## amorphous Si3N4 with surface densities of 4.3 NH2 and 4.3 NH per nm², reaction Mo(PhEt)2 → Mo(PhEt)* + PhEt (Mo(PhEt)2 = bis(ethylbenzene)molybdenum), 1.16 nm² cell, gas at 10 Pa
transition-state theory on optB88-vdW//r2SCAN+rVV10 results
remark: r2SCAN+rVV10 missed its lab check on sticking probabilities; a lower path may exist; a structure isn't fully relaxed; an upper limit; from a constrained structure, not a true saddle; its edge-sharing tetrahedra may be unusually reactive; one patch of a glass that a learned potential made; the slab has a lower form; with estimated vibrations
log10 of the reactive sticking probability at 250 °C: -13.2